Calculated properties

PET-OMat-S (machine-learned potential) gives InB4Sb5 (Cm) a B0 of 76 GPa.